DFT results

optB88-vdW predicts that a (010)-oriented Zn2NbZr surface (Amm2) (9.5 Å thick layer) has an E_vac − EF of 3.20 eV.
GGA-PBE gives a (001)-oriented ordered GaP0.5As0.5 surface (C2/m) (13.6 Å thick layer) an E_vac − EF of 4.98 eV.
GGA-PBE predicts that a (001)-oriented TiLaGe2 surface (Cmcm) (8.3 Å thick layer) has an E_vac − EF of 3.25 eV.
DFT-LDA gives the (10-10) surface of anti-CdI2-type Ti2O (P-3m1) (7.7 Å film) an E_vac − EF of 3.36 eV.
GGA-PBE gives a (100)-oriented InLi3 surface (I4/mmm) (4.2 Å thick layer) an E_vac − EF of 3.15 eV.
GGA-PBE predicts that a (11-20)-oriented AlAg surface (R-3m) (8.8 Å thick layer) has an E_vac − EF of 4.39 eV.
GGA-PBE predicts that a (11-20)-oriented MoCrCN surface (P3m1) (7.0 Å thick layer) (remark: doubtful) has an E_vac − EF of 4.17 eV.
r²SCAN+rVV10 predicts that a (11-20)-oriented MoSiC2 surface (P3m1) (4.6 Å thick layer) has an E_vac − EF of 4.66 eV.